Simulation summary

Task: estimate the DFT (r2SCAN) result for thortveitite-type O₇Si₂Y₂.
Answer: dE_g/dP 23.6 meV/GPa, theoretical band-gap deformation potential dE_g/d ln V -3.42 eV, theoretical dE_g^dir/d ln V -3.42 eV and bulk modulus of elasticity 145 GPa
When O7Si2Y2 (γ, P21/c) is measured, the bulk modulus is 112 GPa (ceramic).

Q: What does DFT (r2SCAN) give for Ag₃IrMg₆ (space group No. 11)?
A: The g(E_F) is 0.29 per eV per atom.

Task: estimate the DFT (r2SCAN) result for Heusler Au₂InMn.
Answer: magnetisation μ_0M 0.70 T and spin polarization at the Fermi level -31 %

Q: What does r2SCAN with spin–orbit coupling give for C16H15FN2O4 (space group P-1)?
A: The r2SCAN gap with SOC is 3.32 eV.

Task: estimate the DFT (r2SCAN) result for BaGa₂Si₂ (space group No. 62).
Answer: unscreened plasma energy of the conduction electrons 1.67 eV, lowest principal unscreened plasma frequency 1.06 eV, lowest plasmon frequency 12.48 eV, fraction of incident sunlight absorbed by an opaque specimen 51 %, fraction of daylight transmitted by a 10-nm-thick film 14 % and width of the hyperbolic region 0.00 eV

Task: estimate the DFT (r2SCAN) result for Rh9IrZn2 (space group P4/mmm).
Answer: imaginary part of the interband dielectric function at 3 eV 16 and imaginary part of the interband dielectric function at 5 eV 5.4

Q: What does DFT (r2SCAN) give for Ca5Ga2As6 (space group Pbam)?
A: The DOS-weighted average of E − E_VBM over occupied As 4p states is -2.40 eV.

Q: What does DFT (r2SCAN) give for YNiCu4 (space group P-6m2)?
A: The average volume per atom is 14.2 A^3/atom.

Task: estimate the r2SCAN+rVV10 result for C₁₃H₁₂O₄ (space group No. 4).
Answer: dE_g/dP -90.4 meV/GPa, theoretical band-gap deformation potential dE_g/d ln V 1.14 eV, theoretical dE_g^dir/d ln V 1.03 eV and bulk modulus of elasticity 12.7 GPa

Q: What does r2SCAN+rVV10 give for CaO₆Te₂Zn (space group No. 15)?
A: The O 2p orbital occupancy per atom is 5.1 and the DOS-weighted average of E − E_VBM over occupied O 2p states is -2.51 eV.

Task: estimate the r2SCAN+U result for CrLaO₈P₂ (space group No. 147).
Answer: theoretical smallest direct gap 3.84 eV

Q: What does r2SCAN+rVV10 give for LiPo₂Sb (space group No. 15)?
A: The absorptive part ε_2 of the interband dielectric function averaged from 800 to 2500 nm is 33.

Q: What does r2SCAN+rVV10 give for Ag₂C₂O₆Sr (space group No. 147) (remark: elastically unstable)?
A: The mass per unit volume is 4.61 g/cc.

Task: estimate the r2SCAN+U result for MgMn₂O₆W (space group No. 14).
Answer: size of the Mn NMR quadrupolar coupling C_Q 29.9 MHz, highest NQR transition frequency for Mn 8.82 MHz, W-site V_zz 9.26 ×10²¹ V/m² and tungsten electric field gradient (EFG) asymmetry parameter 0.48

Task: estimate the DFT (r2SCAN) result for GaMoNb₃ (space group No. 74).
Answer: width of the hyperbolic region 0.00 eV and absorptive part ε_2 of the interband dielectric function averaged from 800 to 2500 nm 57

Task: estimate the DFT (r2SCAN) result for LaMoN₂ (space group No. 123).
Answer: average volume per atom 14.4 A^3/atom